Simulation summary

1. orthorhombic Ru2ScKO6 in Imm2: PBEsol+DMFT calculated E_g 0.00 eV
2. La3P2S in P-3m1, (11-20) surface, 10.5 Å film: HSE06 calculated E_g 0.00 eV
3. hexagonal HfPo in P63/mmc, (11-20)-oriented surface, film 7.4 angstroms in thickness: HSE06 calculated E_g 0.00 eV
4. orthorhombic CoTeO3 in Pnma, (001)-oriented surface, film 7.9 angstroms in thickness: HISS (remark: not the ground state) calculated E_g 4.37 eV
5. rhombohedral YSr2SbO6 in R-3, (11-20)-oriented surface, film 11.7 angstroms in thickness: PBEsol calculated E_g 2.46 eV
6. monoclinic VMgI4 in P2/m, isolated sheet, 2-layer: r2SCAN calculated E_g 2.17 eV
7. tetragonal AuPdV in I4mm, (110)-oriented surface, film 5.8 angstroms in thickness: HSEsol calculated E_g 0.00 eV
8. hexagonal Al3CuY3Si2 in P-62m, (10-10)-oriented surface, film 17.8 angstroms in thickness: HISS calculated E_g 0.00 eV
9. orthorhombic PbGeSi3 in Imm2: HSE06 calculated E_g 0.40 eV
10. orthorhombic CuAu2 in Pnma, (001)-oriented surface, film 8.3 angstroms in thickness: PBEsol calculated E_g 0.00 eV
11. orthorhombic Hg2CdSSeTe in Imm2: PBE0 calculated E_g 0.38 eV
12. NaSr2O6I in Fm-3m: WC calculated E_g 1.77 eV
13. Ta2AlO6 in P42/mnm, (100) surface, 4.6 Å film: HSE03 calculated E_g 0.00 eV
14. tetragonal AlMoTi2 in P4/mmm: HSE06 calculated E_g 0.00 eV
15. monoclinic BiTeS in C2/m, (010)-oriented surface, film 4.3 angstroms in thickness: PBEsol+D3 calculated E_g 0.33 eV
16. tetragonal BiSn2In2Sb in P-4m2: LDA calculated E_g 0.00 eV